We ran hybrid DFT (HSE06) on a Y atom (bonded to 7 O at 2.25 to 2.64 Å; 2.8 Å into the amorphous Y2O3 from the interface) in a stack of amorphous Y2O3 film on amorphous SiO2 (remark: one small model of the interface) and found that its intrinsic-atomic-orbital (IAO) charge of Y (ground state) is 1.25 e.